Crystal	System	Theory	Remark	Base-10 logarithm of the forward rate constant in s⁻¹ at 250 °C
non-crystalline HfO2 with 6.7 surface OH groups per square nanometer	reaction C2H5S2* → C2H4S + S* + H* at a full inhibitor layer of 1,2-ethanedithiol (bound by ethanedithiol + OH* → C2H5S2* + H2O; 3.3 per nm²), 1.19 nm² of surface per supercell	transition-state theory on ωB97M-V//r²SCAN+rVV10	r2SCAN+rVV10 missed its lab check on layers' densities and losses; one patch of a glass that a learned potential made; with estimated vibrations	-10.9